GeNbSbO5 (P2_1/c) / r²SCAN+rVV10 / formation energy: -2.0 eV/atom
CuCs5Ge2S8 (Immm) / r²SCAN / formation energy: -1.0 eV/atom
Zn4As2Se (P-4) / r²SCAN+rVV10 / formation energy: -0.4 eV/atom
Fe2SnGe (P6mm) / r²SCAN / formation energy: 0.1 eV/atom
CdTi2HfC2 (P6_3/mmc) / r²SCAN / formation energy: -0.8 eV/atom
Pb5O4 (Pbcm) / r²SCAN+rVV10 / formation energy: -1.1 eV/atom
NiPdGe (P-62m) / r²SCAN / formation energy: -0.4 eV/atom
SeO2 (P2_1/m), no spin / r²SCAN+rVV10 / formation energy: -0.7 eV/atom [measured: SeO2 (P42/mbc): formation enthalpy = -56.33 kcal/mol, or -0.8142 eV/atom (298 K)]
Tl2Pd9CoAs2 (Cmm2) / GGA-PBEsol / formation energy: -0.3 eV/atom
Cr8IrC7 (P-6m2) / GGA-PBEsol / formation energy: -0.2 eV/atom
Zn4SiN4 (P4_2/nmc) / r²SCAN / formation energy: -0.2 eV/atom
CsFeO2 (P213) / r²SCAN+U / formation energy: -1.8 eV/atom
WB6 (C2/m) / r²SCAN / formation energy: -0.1 eV/atom
HfMnCu2S4 (P2_1/m) / r²SCAN+rVV10 / formation energy: -1.0 eV/atom
Cu2RuO5 (C2/c) / r²SCAN / formation energy: -0.8 eV/atom
Ag4RuO5 (P-1), no spin / r²SCAN / formation energy: -0.4 eV/atom
VSnMnO6 (P-31c) / r²SCAN+U+rVV10 / formation energy: -1.9 eV/atom
Ga2TaTe5 (P-1) / r²SCAN+rVV10 / formation energy: -0.4 eV/atom
Si2Sb3 (P-6m2) / r²SCAN+rVV10 / formation energy: 0.3 eV/atom
AlCrO4F (P4122) / r²SCAN+rVV10 / formation energy: -2.5 eV/atom
Hf3O5 (C2/m) / r²SCAN / formation energy: -3.3 eV/atom
Zn3Co2Sb4 (C2/c) / r²SCAN+rVV10 / formation energy: 0.0 eV/atom
NiGe6 (R-3m) / r²SCAN / formation energy: 0.2 eV/atom
Zr7B8N3 (P-3m1) / r²SCAN / formation energy: -1.3 eV/atom